Computed values

Calculations on W on Cd's site in zinc-blende CdS [F-43m] with DD-RSH-CAM yield an emission bandwidth at 300 K for hole capture by a center of charge +1 of 0.44 eV.

Calculations on the (22-43)[1-100] symmetrical tilt boundary in hexagonal close-packed titanium with DFT (r2SCAN) (remark: this method missed its lab check) yield a grain boundary energy per unit area of 0.655 J/m2 and an excess volume per area, ΔV/A of 0.15 Å.